trigonal Gd₂Fe₅Si₈ (space group P-3m1) was studied in PBE+U, where its magnetization M equals 0.95 μB per atom.
cubic MgNi₃Mn₄O₁₂ (space group Im-3) was studied in PBE+U, where its magnetization M equals 0.30 μB per atom.
Within LAK, tetragonal HfVN₂ (space group P4/mmm) (FM) is found to have a magnetization M of 0.56 μB per atom.
orthorhombic PtNi₂ (space group Immm) was studied in DFT-LDA, where its magnetization M equals 0.52 μB per atom.